Within HSE12s+SOC, a (001) slab of orthorhombic Nb (niobium) (Cccm, orthorhombic) (7.2 Å thick film) is found to have a mean density of states in a window of roughly ±0.2 eV centred on E$_F$ of 1.243 states/eV per atom. Within HSE, tetragonal BaCoNiP$_2$ (I-4m2, tetragonal) is found to have a mean density of states in a window of roughly ±0.2 eV centred on E$_F$ of 0.560 states/eV per atom. the (10-11) rhombohedral Pd$_4$Ag surface (R-3m, rhombohedral) (4.8 Å thick film) was studied in BEEF-vdW (remark: doubtful), where its mean density of states in a window of roughly ±0.2 eV centred on E$_F$ equals 1.721 states/eV per atom. Within TM, the (11-20) trigonal BaGa$_2$Ge$_2$ surface (P-3m1, trigonal) (10.8 Å thick film) is found to have a mean density of states in a window of roughly ±0.2 eV centred on E$_F$ of 0.112 states/eV per atom. Within DFT-LDA, DyAgTe2 (P-421m) is found to have a mean density of states in a window of roughly ±0.2 eV centred on E$_F$ of 1.315 states/eV per atom, a spin polarisation of the electronic states near the Fermi level of -99.97 % and a largest single-site spin moment (m$_{max}$) of 4.974 μ_B. Within HSE, the (10-10) rhombohedral MgVN$_2$ surface (R-3m, rhombohedral) (5.8 Å thick film) is found to have a mean density of states in a window of roughly ±0.2 eV centred on E$_F$ of 0.092 states/eV per atom, a spin polarisation of the electronic states near the Fermi level of 99.75 % and a largest single-site spin moment (m$_{max}$) of 1.659 μ_B. Within BEEF-vdW, the (001) monoclinic Ba$_3$Ag$_2$Zn$_4$ surface (C2/m, monoclinic) (8.9 Å thick film) is found to have a mean density of states in a window of roughly ±0.2 eV centred on E$_F$ of 0.741 states/eV per atom. the (100) tetragonal La$_3$Si$_2$C$_2$ surface (I4/mmm, tetragonal) (5.7 Å thick film) was studied in HSE, where its mean density of states in a window of roughly ±0.2 eV centred on E$_F$ equals 0.611 states/eV per atom. the (10-11) monoclinic MgZr$_2$ surface (C2/m, monoclinic) (5.5 Å thick film) was studied in GGA-PBEsol, where its mean density of states in a window of roughly ±0.2 eV centred on E$_F$ equals 0.998 states/eV per atom. Within r²SCAN-L, tetragonal LaZrAs (P4/nmm, tetragonal) is found to have a mean density of states in a window of roughly ±0.2 eV centred on E$_F$ of 0.873 states/eV per atom. Within GGA-PBEsol, the (100) surface of Ba4Sr4Ca5 (I4/m) (14.8 Å film) is found to have a mean density of states in a window of roughly ±0.2 eV centred on E$_F$ of 1.425 states/eV per atom. monoclinic Pd$_2$GeSi (P2$_1$, monoclinic) was studied in GGA-PBEsol, where its mean density of states in a window of roughly ±0.2 eV centred on E$_F$ equals 0.296 states/eV per atom. Within HSE12, tetragonal NbV$_2$Mo (P4/mmm, tetragonal) is found to have a mean density of states in a window of roughly ±0.2 eV centred on E$_F$ of 1.037 states/eV per atom and a mean magnitude of the group velocity on the Fermi surface of 5.134 10⁵ m/s. Within r²SCAN+rVV10, the (110) tetragonal LaAuCuGa$_2$ surface (P4/nmm, tetragonal) (4.3 Å thick film) is found to have a mean density of states in a window of roughly ±0.2 eV centred on E$_F$ of 0.745 states/eV per atom. Within r²SCAN+rVV10, monoclinic MnSnSe$_4$ (C2/m, monoclinic) is found to have a mean density of states in a window of roughly ±0.2 eV centred on E$_F$ of 0.144 states/eV per atom, a spin polarisation of the electronic states near the Fermi level of 33.38 % and a largest single-site spin moment (m$_{max}$) of 3.431 μ_B. monoclinic Sr$_3$Cu$_4$Al$_2$ (C2/m, monoclinic) was studied in optB88-vdW, where its mean density of states in a window of roughly ±0.2 eV centred on E$_F$ equals 0.544 states/eV per atom. A (101) film of CuGa2Te4 (about 10 Å thick (on the ordered crystal's own axes)) was studied in r²SCAN, where its mean density of states in a window of roughly ±0.2 eV centred on E$_F$ equals 0.633 states/eV per atom. Within GGA-PBEsol, the (001) orthorhombic Pd$_6$CuAl$_2$ surface (Fmmm, orthorhombic) (12.1 Å thick film) is found to have a mean density of states in a window of roughly ±0.2 eV centred on E$_F$ of 0.295 states/eV per atom. Within HSE, the (100) monoclinic Mg$_2$Pd$_2$In$_3$ surface (C2/m, monoclinic) (13.7 Å thick film) (remark: doubtful) is found to have a mean density of states in a window of roughly ±0.2 eV centred on E$_F$ of 0.396 states/eV per atom. the (001) tetragonal Ga$_2$Al surface (P4/mmm, tetragonal) (12.2 Å thick film) was studied in HSE (remark: doubtful), where its mean density of states in a window of roughly ±0.2 eV centred on E$_F$ equals 0.324 states/eV per atom. Within SG4, the (0001) hexagonal CaMg$_3$Cu$_3$ surface (P6$_3$/m, hexagonal) (8.4 Å thick film) (remark: doubtful) is found to have a mean density of states in a window of roughly ±0.2 eV centred on E$_F$ of 0.443 states/eV per atom. Within r²SCAN, the (10-10) trigonal FeCoNi$_2$ surface (P-3m1, trigonal) (6.4 Å thick film) is found to have a mean density of states in a window of roughly ±0.2 eV centred on E$_F$ of 0.916 states/eV per atom, a spin polarisation of the electronic states near the Fermi level of -70.91 % and a largest single-site spin moment (m$_{max}$) of 3.009 μ_B. A sheet of monoclinic HfTa$_2$Se$_6$ (C2/m, monoclinic) (2-layer) was studied in TM, where its mean density of states in a window of roughly ±0.2 eV centred on E$_F$ equals 0.506 states/eV per atom. The (110) surface of RuCu2Al3 (P4/mmm) (12.8 Å film) was studied in r²SCAN+rVV10, where its mean density of states in a window of roughly ±0.2 eV centred on E$_F$ equals 0.291 states/eV per atom. Within GGA-PBEsol, the (100) surface of EuCoGe3 (I4mm) (4.2 Å film) is found to have a mean density of states in a window of roughly ±0.2 eV centred on E$_F$ of 1.484 states/eV per atom and a largest single-site spin moment (m$_{max}$) of 6.766 μ_B. the (110) cubic RhPdZnGa surface (F-43m, cubic) (12.7 Å thick film) was studied in vdW-DF3-opt1, where its mean density of states in a window of roughly ±0.2 eV centred on E$_F$ equals 0.343 states/eV per atom. the (11-20) trigonal MgYAu$_2$Zn$_2$ surface (P-3m1, trigonal) (8.9 Å thick film) was studied in GGA-PBEsol, where its mean density of states in a window of roughly ±0.2 eV centred on E$_F$ equals 0.505 states/eV per atom. The (0001) surface of TmH3 (P63/mmc) (12.8 Å film) was studied in r²SCAN (remark: doubtful: the cell isn't fully relaxed), where its mean density of states in a window of roughly ±0.2 eV centred on E$_F$ equals 1.178 states/eV per atom, its spin polarisation of the electronic states near the Fermi level equals -97.52 % and its largest single-site spin moment (m$_{max}$) equals 1.872 μ_B. Within rMS-RPBEl, hexagonal YNi$_2$In (P6$_3$/mmc, hexagonal) is found to have a mean density of states in a window of roughly ±0.2 eV centred on E$_F$ of 0.693 states/eV per atom. Within vdW-DF3-opt2, the (110) surface of Hf2RuRh (P4/mmm) (4.5 Å film) is found to have a mean density of states in a window of roughly ±0.2 eV centred on E$_F$ of 0.712 states/eV per atom. the (11-20) 1T-palladium diselenide surface (9.4 Å thick film) was studied in r²SCAN, where its mean density of states in a window of roughly ±0.2 eV centred on E$_F$ equals 0.224 states/eV per atom. Within GGA-PBEsol, a (0001) film of V3Ru2Fe2 (about 12 Å thick (on the ordered crystal's own axes), with Ni for the outermost Fe) is found to have a mean density of states in a window of roughly ±0.2 eV centred on E$_F$ of 0.872 states/eV per atom, a spin polarisation of the electronic states near the Fermi level of 13.10 % and a largest single-site spin moment (m$_{max}$) of 1.242 μ_B.